When monoclinic Cu2N2C2SO [#6] is calculated with rev-vdW-DF2, the D_calc is 3.012 g cm⁻³, the mean NN distance is 1.419 Å, the cell parameter a is 3.690 Å, the cell parameter along the b axis is 5.908 Å, the c is 5.753 Å and the angle between the a and c axes of the conventional cell is 93.05 deg.
When tetragonal MnPd3Zn4 [#123] (+1% biaxial strain in the (001) plane) is calculated with PBEsol+DMFT, the highest long-lived on-site d-electron moment in the paramagnetic (PM) phase is 3.010 μB and the instantaneous d-shell moment (maximum over sites) is 3.230 μB.
We ran r²SCAN+SOC on Ag3Rh3Ir6Al4 [Cm] (at 4 GPa) and found that its computed band gap is 0.00 eV.
When monoclinic ZrV2S4 [#8] is calculated with DFT-PBEsol, the mean density of states in a window of roughly ±0.2 eV centred on EF is 0.456 states/eV per atom, the degree of spin polarisation around EF is 11.49 % and the largest local magnetic moment (spin contribution) is 1.594 μB.